First-principles data

Os2Sc in P6_3/mmc, hexagonal, averaged over orientations, single crystal with fully diffuse surfaces; r²SCAN + spin-orbit coupling + a Boltzmann size-effect model (remark: not checked against measurements; its bulk resistivity comes from a calculation that missed its lab check; the mean free path is too short for Boltzmann transport to be reliable); square-wire resistivity at 295 K and 5 nm linewidth 152 micro-ohm cm; square-wire resistivity at 295 K and 10 nm linewidth 136 micro-ohm cm; square-wire resistivity at 295 K and 20 nm linewidth 129 micro-ohm cm; square-wire resistivity at 295 K and 50 nm linewidth 125 micro-ohm cm
Cu3Au-type Ir3V, averaged over orientations, single crystal with fully diffuse surfaces; PBEsol + a Boltzmann size-effect model (remark: not checked against measurements; its bulk resistivity comes from a calculation that missed its lab check); square-wire resistivity at 295 K and 5 nm linewidth 31.5 micro-ohm cm; square-wire resistivity at 295 K and 10 nm linewidth 21.3 micro-ohm cm; square-wire resistivity at 295 K and 20 nm linewidth 16.1 micro-ohm cm; square-wire resistivity at 295 K and 50 nm linewidth 13.0 micro-ohm cm